{"formula": "TaVCu6Zn4", "sg": "I4/mmm", "case": "at 15 GPa", "xc": "r2SCAN", "lattice constant a [Å]": 3.651, "c-axis length [Å]": 21.25, "ρ_calc [g/cm³]": 10.25, "mean nearest-neighbor separation [Å]": 2.509, "shortest Cu nearest-neighbour distance [Å]": 2.494, "maximum distance from Cu to its first-shell neighbors [Å]": 2.641}